Simulation summary

ωB97M-V//ωB97X-D3(BJ) predicts that dissociative electron capture by gaseous ClOF to give ClO + F⁻ (remark: not checked against measurements) has a thermochemical threshold energy at 0 K of -1.80 eV.

ωB97M-V//ωB97X-D3(BJ) predicts that the gas-phase ion-pair formation e⁻ + GeMeI3 → GeMeI2⁺ + I⁻ + e⁻ (remark: not checked against measurements) has a thermochemical threshold energy at 0 K of 6.82 eV.

B2GP-PLYP-D3(BJ)//ωB97X-D3(BJ) gives the electron-induced heterolytic cleavage SiH3Br → SiH3⁺ + Br⁻ in the gas phase (remark: not checked against measurements) a thermochemical threshold energy at 0 K of 8.65 eV.

r2SCAN-D4//ωB97X-D3(BJ) predicts that the gas-phase dissociative ionization e⁻ + SiMe2Br2 → SiMe2Br⁺ + Br + 2 e⁻ (remark: not checked against measurements) has a thermochemical threshold energy at 0 K of 10.84 eV.

PBE0-D3(BJ)//ωB97X-D3(BJ) predicts that the electron-induced heterolytic cleavage MoF2Cl3 → MoFCl3⁺ + F⁻ in the gas phase (remark: not checked against measurements) has a thermochemical threshold energy at 0 K of 9.16 eV.

B2GP-PLYP-D3(BJ)//ωB97X-D3(BJ) gives the gas-phase dissociative electron attachment e⁻ + Ir(allyl)(CO)2 → Ir(CO)2⁻ + allyl (remark: not checked against measurements) a thermochemical threshold energy at 0 K of 1.29 eV.

B2GP-PLYP-D3(BJ)//ωB97X-D3(BJ) gives fragmentation of the vapor-phase InF3(py) complex on electron capture into a InF3⁻ ion and a pyridine molecule (py: pyridine) (remark: not checked against measurements) a thermochemical threshold energy at 0 K of -0.82 eV.

B2GP-PLYP-D3(BJ)//ωB97X-D3(BJ) gives the gas-phase dissociative electron attachment e⁻ + InCl2(OPh) → InCl(OPh)⁻ + Cl (remark: not checked against measurements) a thermochemical threshold energy at 0 K of 0.16 eV.

r2SCAN-D4//ωB97X-D3(BJ) predicts that the gas-phase electron-impact dissociative ionization CrF3 + e⁻ → F⁺ + CrF2 + 2e⁻ (remark: not checked against measurements) has a thermochemical threshold energy at 0 K of 22.38 eV.

B2GP-PLYP-D3(BJ)//ωB97X-D3(BJ) predicts that the gas-phase dissociative ionization e⁻ + Me2SO → CH3SO + CH3⁺ + 2 e⁻ (parent molecule: dimethyl sulfoxide) (remark: not checked against measurements) has a thermochemical threshold energy at 0 K of 11.93 eV.

PBE0-D3(BJ)//ωB97X-D3(BJ) predicts that dissociative electron capture by gaseous InH2(OH2) to give InH(OH2) + H⁻ (remark: not checked against measurements) has a thermochemical threshold energy at 0 K of 0.90 eV.

ωB97M-V//ωB97X-D3(BJ) predicts that the gas-phase ion-pair formation e⁻ + MoO2Cl(OiPr) → MoO2Cl⁻ + OiPr⁺ (rearranged) + e⁻ (remark: not checked against measurements; a ground state's spin is unsure) has a thermochemical threshold energy at 0 K of 7.19 eV.

CCSD(T)//ωB97X-D3(BJ) predicts that the gas-phase dissociative electron attachment e⁻ + pyridazine → C4H3N2⁻ (SMILES [c]1ccnnc1) + H (remark: not checked against measurements) has a thermochemical threshold energy at 0 K of 2.89 eV.

PBE0-D3(BJ)//ωB97X-D3(BJ) gives the gas-phase dissociative electron attachment e⁻ + AsH2(OEt) → AsH(OEt)⁻ + H (remark: not checked against measurements) a thermochemical threshold energy at 0 K of 1.90 eV.

r2SCAN-D4//ωB97X-D3(BJ) gives the gas-phase ion-pair formation e⁻ + InMe2(OPh) → InMe(OPh)⁺ + CH3⁻ + e⁻ (remark: not checked against measurements) a thermochemical threshold energy at 0 K of 9.23 eV.

B2GP-PLYP-D3(BJ)//ωB97X-D3(BJ) gives dissociative electron attachment to gas-phase CH2ClCH2Cl giving CH2ClCH2⁻ (a weakly bound complex of fragments) + Cl (parent molecule: 1,2-dichloroethane) (remark: not checked against measurements) a thermochemical threshold energy at 0 K of 0.52 eV.

B2GP-PLYP-D3(BJ)//ωB97X-D3(BJ) gives electron-induced dipolar dissociation (DD) of an isolated YI molecule into Y⁺ and I⁻ (remark: not checked against measurements; a ground state's spin is unsure) a thermochemical threshold energy at 0 K of 7.07 eV.

r2SCAN-D4//ωB97X-D3(BJ) predicts that the gas-phase dissociative electron attachment e⁻ + AlH2(OMe) → AlH(OMe) + H⁻ (remark: not checked against measurements) has a thermochemical threshold energy at 0 K of 2.72 eV.

ωB97M-V//ωB97X-D3(BJ) gives the gas-phase ion-pair formation e⁻ + ZnMe(OiPr) → ZnMe⁻ + OiPr⁺ (rearranged) + e⁻ (remark: not checked against measurements) a thermochemical threshold energy at 0 K of 8.55 eV.

ωB97M-V//ωB97X-D3(BJ) gives the gas-phase electron-impact dissociative ionization e + YF3 → YF2⁺ + F + 2e (remark: not checked against measurements) a thermochemical threshold energy at 0 K of 13.12 eV.

ωB97M-V//ωB97X-D3(BJ) gives the gas-phase electron-impact dissociative ionization e + ReO2F2 → ReO2F⁺ + F + 2e (remark: not checked against measurements) a thermochemical threshold energy at 0 K of 14.47 eV.

r2SCAN-D4//ωB97X-D3(BJ) gives the gas-phase dissociative electron attachment e⁻ + BuPO3H2 → CH2CH2P(O)(OH)2 + C2H5⁻ (parent molecule: butylphosphonic acid) (remark: not checked against measurements) a thermochemical threshold energy at 0 K of 3.77 eV.

B2GP-PLYP-D3(BJ)//ωB97X-D3(BJ) predicts that dissociative electron capture by gaseous PbOF to give PbO + F⁻ (remark: not checked against measurements) has a thermochemical threshold energy at 0 K of -0.85 eV.

r2SCAN-D4//ωB97X-D3(BJ) gives the gas-phase dissociative ionization e⁻ + (SiMe2OMe)2O → CH3OSi(CH3)OSi(CH3)2OCH3⁺ (rearranged) + CH3 + 2 e⁻ (parent molecule: 1,3-dimethoxytetramethyldisiloxane) (remark: not checked against measurements) a thermochemical threshold energy at 0 K of 8.62 eV.

PBE0-D3(BJ)//ωB97X-D3(BJ) gives the gas-phase dissociative electron attachment e⁻ + Si(OMe)2(OiPr) → Si(OMe)2 + OiPr⁻ (remark: not checked against measurements) a thermochemical threshold energy at 0 K of 1.24 eV.

ωB97M-V//ωB97X-D3(BJ) gives the electron-induced heterolytic cleavage GeF3Cl → GeF3⁺ + Cl⁻ in the gas phase (remark: not checked against measurements) a thermochemical threshold energy at 0 K of 10.49 eV.

CCSD(T)//ωB97X-D3(BJ) predicts that dissociative electron attachment to gas-phase InH3(CO) producing InH3⁻ and CO (remark: not checked against measurements) has a thermochemical threshold energy at 0 K of -0.33 eV.

ωB97M-V//ωB97X-D3(BJ) predicts that dissociative electron capture by gaseous HfCl(NH3) to give Hf(NH3) + Cl⁻ (remark: not checked against measurements) has a thermochemical threshold energy at 0 K of 2.03 eV.

PBE0-D3(BJ)//ωB97X-D3(BJ) gives the gas-phase ion-pair formation e⁻ + Co(CO)(NO)(CNMe) → Co(NO)(CNMe)⁻ + CO⁺ + e⁻ (CNMe: methyl isocyanide) (remark: not checked against measurements) a thermochemical threshold energy at 0 K of 14.41 eV.

r2SCAN-D4//ωB97X-D3(BJ) gives the gas-phase DEA pathway from Ru(OAc)2 to the fragment anion OAc⁻ and its neutral counterpart Ru(OAc) (remark: not checked against measurements) a thermochemical threshold energy at 0 K of 1.61 eV.

B2GP-PLYP-D3(BJ)//ωB97X-D3(BJ) predicts that the gas-phase dissociative electron attachment e⁻ + SiMe3(iPr) → SiMe2(iPr) + CH3⁻ (remark: not checked against measurements) has a thermochemical threshold energy at 0 K of 3.90 eV.

ωB97M-V//ωB97X-D3(BJ) gives the electron-induced heterolytic cleavage RuFCl2 → RuCl2⁺ + F⁻ in the gas phase (remark: not checked against measurements) a thermochemical threshold energy at 0 K of 9.69 eV.